DFT-HSE06 predicts that Ba3MoO6 in C2/m has a theoretical band gap of 3.30 eV.
DFT-r2SCAN gives SnSi6C in P3m1 (at 15 GPa) a lowest optical phonon at the zone centre (negative if imaginary) of 23.57 cm⁻¹.
DFT-r2SCAN gives Hg2Zn3S2Te3 in R3m (sheared by +3% between the [1-100] and [11-20] axes) (remark: without LO-TO splitting) a highest zone-center phonon of 309 cm-1.
DFT-PBEsol gives IrCu2Zn in I4/mmm (on the lattice of IrRh2Zn) a resistivity at 300 K of 14.9 μΩ cm.
DFT (LDA) gives InSnF5 in Immm (remark: doubtful: it includes the strain energy of another functional's geometry) a formation energy of -2.39 eV/atom.
DSH gives TlAlS2 in I-4m2 (fixed KAlS2 cell) a theoretical band gap of 2.44 eV.
DFT-HSE06 gives In2Al2PN3 in P3m1 a density of states within about 0.2 eV of the Fermi level of 0.037 states/eV per atom.
DFT-r2SCAN predicts that Rb2SrCd2S4 in C2/m (+1% biaxial strain in the (001) plane) has a static dielectric constant of 10.0.
DFT-HSE06 gives Ta2Zr2VN5 in P-6m2 a theoretical band gap of 0.00 eV.
DFT-r2SCAN predicts that Al3PSb2 in I-4m2 (pressure: 6 GPa) has a lattice constant a of 4.097 Å, a lattice constant c of 17.33 Å, a density of 4.057 g/cm³, a mean distance to the nearest neighbour of 2.478 Å, a shortest distance from P to its first shell of neighbours of 2.383 Å and a longest distance from P to its first shell of neighbours of 2.383 Å.
PBEsol+DMFT predicts that CuMnAs in P4/nmm (-1% biaxial strain parallel to (001)) (remark: not the ground state) has a largest lasting moment of a d shell in the paramagnet of 2.809 μB and a largest instantaneous moment of a d shell of 3.130 μB.
DFT-PBEsol predicts that Pb2Sn3HgS6 in Cm has a shear modulus (Hill average) of 20.28 GPa, a Young's modulus (Hill average) of 52.07 GPa, a Poisson's ratio (Hill average) of 0.284, a longitudinal speed of sound in a polycrystal of 3.182 km/s, a transverse speed of sound in a polycrystal of 1.748 km/s and an elastic Debye temperature of 200.4 K.